Calculated properties

With LAK on r²SCAN geometries, we obtain for an O atom (neighbours Ga at 1.91 Å (which has 4 O), Ga at 1.93 Å (4 O), Zn at 2.07 Å (4 O), Zn at 2.24 Å (4 O); 2.84 Å from the defect) at an O vacancy (charge +1; the missing O was bonded to 1 Ga and 3 Zn; nearest metals Zn at 1.6 Å, Zn at 1.7 Å, Zn at 2.4 Å, Ga at 3.1 Å and Ga at 3.3 Å) in amorphous Ga-Zn oxide (Ga:Zn = 1:1) (remark: a learned potential made the glass; this form is never the stable one in HSE06) a s-orbital spin population in the atom's PAW sphere of 0.004 electrons and a p-projected spin density integrated over the atomic PAW sphere of 0.032 electrons.

With r²SCAN ΔSCF, we obtain for an O atom (neighbours Ga at 1.91 Å (which has 5 O), Ga at 1.98 Å (6 O), In at 2.13 Å (5 O); 2.95 Å from the defect) at an O vacancy holding one H (charge -1; as H on metal; the missing O was bonded to 3 Ga; nearest metals Ga at 1.8 Å, Ga at 2.2 Å, Ga at 2.4 Å, Ga at 2.8 Å and Zn at 3.2 Å) in amorphous In-Ga-Zn oxide (In:Ga:Zn = 1:4:1) (remark: not checked against measurements; a learned potential made the glass; it may ionize in a larger cell; metals trap two of the electrons, and in HSE06 such forms are almost never as stable as charge +1; without the cell's charged background, about 0.2 eV higher per unit of positive charge) a ΔBE(O 1s) relative to the O mean in the defect-free film of -0.41 eV.

Calculations on an O atom (neighbours Ga at 1.90 Å (which has 4 O), In at 2.22 Å (6 O), In at 2.32 Å (6 O)) in amorphous In-Ga-Zn-O (In:Ga:Zn = 3:1:1) (defect-free quenched configuration #4) with r²SCAN ΔSCF (remark: not checked against measurements; a learned potential made the glass) yield a ΔBE(O 1s) relative to the O mean in the defect-free film of -0.45 eV.

With PBE0-D3(BJ)//ωB97X-D3(BJ), we obtain for the MoOF3 + CH3F abstraction channel of the gas-phase MoOF4 + CH3 reaction (remark: the same calculation in ωB97M-V missed its lab check on activation energies) an activation enthalpy at 298 K relative to the separated reactants on the doublet surface of 25.1 kJ/mol.

Calculations on Au (gold) (Fm-3m) (tensile axis ∥ [111], all other σ_ij = 0) with r2SCAN yield a stiffness of the softest long-wavelength acoustic mode at a tensile strain of 5% of -1.1 GPa.

Calculations on wurtzite Ga0.75Sc0.25N with In on 4.17% of the cation sites (stress-free, one quasi-random Ga34Sc12In2N48 cell, lowest unconstrained path found for polarization reversal in 48 formula units) with r2SCAN (remark: not checked against measurements) yield a polarisation switching barrier of 87.3 meV per formula unit.

Calculations on the reactant complex of the gas-phase ligand exchange Sn(N(CH3)2)4 + AlH3 → SnH(N(CH3)2)3 + AlH2(N(CH3)2) (multiplicity = 1) with PBE0-D3(BJ)//ωB97X-D3(BJ) (remark: not checked against measurements) yield an enthalpy at 298 K with respect to the infinitely separated reactants of -148.2 kJ/mol.

With rev-vdW-DF2//r²SCAN+rVV10, we obtain for (cyclopentadienyl)tris(dimethylamido)hafnium adsorbed on Si-CH3-terminated amorphous SiO2 (4.1 groups per nm²) (1.45 nm² periodic slab model) (remark: not checked against measurements; one patch of a glass that a learned potential made; the slab may have a lower form) a non-dissociative adsorption energy (negative if bound) of -0.70 eV.

With transition-state theory on HSE06-D3(BJ)//r²SCAN+rVV10, we obtain for the etch step (*Si)SiCl3 → *SiCl + SiCl2(g) (SiCl2 leaving; once the site has reacted with 2 HCl) on Si(111):H with one H per top Si (in-plane supercell area: 1.15 nm2) (remark: r2SCAN+rVV10 missed its lab check on barriers) a log10 of the rate constant of the barrier-crossing step at 25 °C, with k in s⁻¹ of -18.1, a log10 of the rate constant of the barrier-crossing step at 250 °C, with k in s⁻¹ of -4.6 and a log10 of the rate constant of the barrier-crossing step at 600 °C, with k in s⁻¹ of 2.5.

With rev-vdW-DF2, we obtain for W_4 on clean AlN(10-10) (lowest-energy geometry found, no chemical reaction with the support) (remark: the same calculation in r2SCAN+rVV10 missed its lab check) a binding energy per atom relative to isolated adatoms (positive = bound) of 2.16 eV, an energy required to detach a single atom from the cluster onto the bare surface as an isolated adatom of 2.56 eV, a formation energy per atom relative to the bulk metal of 2.83 eV, a binding energy per atom relative to free atoms (positive = bound) of 5.91 eV and a binding energy relative to separate adsorbed clusters of 2 and 2 atoms (positive if bound) of 2.08 eV.

With rev-vdW-DF2, we obtain for the Cl-transfer step from adsorbed SiCl2(CH3)2 to the Ir(111) surface, SiCl2(CH3)2* → SiCl(CH3)2* + Cl* a breaking Si-Cl bond distance at the TS of 2.18 angstrom, a ν_imag of the transition state (magnitude, slab frozen) of 109 1/cm, a Bader charge on the adsorbate in the transition state (net) of 0.08 e and a zero-point energy contribution to the forward activation barrier of 0.00 eV.

Calculations on a lone Cu ad-atom on Al(110) with r²SCAN+rVV10 (remark: the adatom is metastable, as it's lower once it enters or rearranges the surface) yield a minimum adatom–Al distance in the ground-state adsorption geometry of 2.39 angstrom, a vertical adatom height in the most favourable adsorption site, referenced to the clean surface's outermost atom of 0.87 angstrom, an atoms-in-molecules (AIM) charge at the lowest-energy site of -1.72 e and an adatom local spin magnetic moment, magnitude, by Hirshfeld analysis at the energetically most favorable site of 0.00 μB.